Calculated properties

Crystal, Case, Functional, Result
fourth transition state in the aqueous cleavage of the Si-Ge bond of SiF₃-Ge(SiH₃)₃ (a cluster model of SiGe) by F⁻, "3 further explicit waters, etchant at 1 mol/L, associative path; at this point: H transfer", B3LYP-D4/C-PCM, interatomic distance r(Si-Ge) for the bond to the departing group 5.270 Å; magnitude of the imaginary wavenumber 364 cm^-1
second transition state in the aqueous oxidation of the Si-Ge bond of SiH2(OH)-GeH3 (a cluster model of SiGe) by H2O2 with F⁻, "3 further explicit waters, etchant at 1 mol/L, its parts already together, multistep oxidation; at this point: 2 H transfers", B3LYP-D4/C-PCM, interatomic distance r(Si-Ge) for the bond to the departing group 2.413 Å; magnitude of the imaginary wavenumber 766 cm^-1
"third transition state in the aqueous cleavage of the Si-Ge bond of Si(OH)-Ge at a corner of a ten-atom cage cut from silicon and capped with H, as on a (111) face, with Si elsewhere (a cluster model of SiGe) by HF2⁻", "3 further explicit waters, etchant at 1 mol/L, associative path; at this point: H transfer", B3LYP-D4/C-PCM, interatomic distance r(Si-Ge) for the bond to the departing group 3.968 Å; magnitude of the imaginary wavenumber 1413 cm^-1
the first transition state in the aqueous cleavage of the Si-Ge bond of Si(OH)2F-GeH3 (a cluster model of SiGe) by F⁻, "3 further explicit waters, etchant at 1 mol/L, associative path; at this point: Si-F forms", B3LYP-D4/C-PCM, interatomic distance r(Si-Ge) for the bond to the departing group 2.375 Å; magnitude of the imaginary wavenumber 98 cm^-1; forming Si–F bond distance 2.393 Å; forming bond–leaving group bond angle 75 °
TS3 (aq.) of Si-Ge bond hydrolysis in cluster Si(OH)₂F-GeH₃ modelling SiGe by neutral water, "3 further explicit waters, in pure water, associative path; at this point: H transfer", B3LYP-D4/C-PCM, interatomic distance r(Si-Ge) for the bond to the departing group 4.314 Å; magnitude of the imaginary wavenumber 450 cm^-1
"SiH₂(GeH₃)-GeH₃ + H2O in water, first intermediate of Si-Ge bond hydrolysis (cluster model of SiGe)", "6 further explicit waters, in pure water, associative path; at this point: adduct", B3LYP-D4/C-PCM, interatomic distance r(Si-Ge) for the bond to the departing group 2.590 Å; interatomic distance between Si and O in the new bond 1.887 Å; angle between the newly formed bond and the leaving-group bond 173 °
second intermediate species formed when an aqueous OH⁻ ion breaks the silicon–germanium bond of the SiGe model compound Si(SiH₃)₂(OH)-GeH₃, "3 further explicit waters, etchant at 1 mol/L, associative path; at this point: with the bond broken and a new group on the center", B3LYP-D4/C-PCM, interatomic distance r(Si-Ge) for the bond to the departing group 4.226 Å
intermediate in the aqueous oxidation of the Si-Ge bond of Si(OH)3-GeH3 (a cluster model of SiGe) by H2O2 with NH3, "3 further explicit waters, etchant at 1 mol/L, its parts already together, multistep oxidation; at this point: adduct", B3LYP-D4/C-PCM, interatomic distance r(Si-Ge) for the bond to the departing group 2.428 Å
aqueous-phase Si(OH)₂F-GeH₃, "initial state, bond at the dash not yet attacked", B3LYP-D4/C-PCM, interatomic distance r(Si-Ge) for the bond to the departing group 2.380 Å
the second transition state in the aqueous cleavage of the Si-Ge bond of Si(OH)2F-GeH3 (a cluster model of SiGe) by HF2⁻, "3 further explicit waters, etchant at 1 mol/L, associative path; at this point: Si-Ge breaks", B3LYP-D4/C-PCM, interatomic distance r(Si-Ge) for the bond to the departing group 3.188 Å; magnitude of the imaginary wavenumber 120 cm^-1
"the first intermediate in the aqueous cleavage of the Si-Ge bond of Si(OH)-Ge at a corner of a ten-atom cage cut from silicon and capped with H, as on a (111) face, with Si elsewhere (a cluster model of SiGe) by HF2⁻", "3 further explicit waters, etchant at 1 mol/L, associative path; at this point: adduct", B3LYP-D4/C-PCM, interatomic distance r(Si-Ge) for the bond to the departing group 2.596 Å; interatomic distance between Si and F in the new bond 1.798 Å; angle between the newly formed bond and the leaving-group bond 176 °
the intermediate in the aqueous oxidation of the Si-Ge bond of SiH(GeH3)(OH)-GeH3 (a cluster model of SiGe) by H2O2 with NH3, "3 further explicit waters, etchant at 1 mol/L, its parts already together, multistep oxidation; at this point: adduct", B3LYP-D4/C-PCM, interatomic distance r(Si-Ge) for the bond to the departing group 2.406 Å
the intermediate in the aqueous oxidation of the Si-Ge bond of Si(GeH3)(SiH3)(OH)-GeH3 (a cluster model of SiGe) by H2O2, "3 further explicit waters, etchant at 1 mol/L, multistep oxidation; at this point: adduct", B3LYP-D4/C-PCM, interatomic distance r(Si-Ge) for the bond to the departing group 2.541 Å
the first transition state in the aqueous cleavage of the Si-Ge bond of SiH2(OH)-GeH3 (a cluster model of SiGe) by acid hydrolysis with H3O⁺, "3 further explicit waters, etchant at 1 mol/L, direct path with no adduct; at this point: Si-O forms, Si-Ge breaks and H transfer", B3LYP-D4/C-PCM, interatomic distance r(Si-Ge) for the bond to the departing group 3.235 Å; magnitude of the imaginary wavenumber 70 cm^-1; forming Si–O bond distance 1.696 Å; forming bond–leaving group bond angle 177 °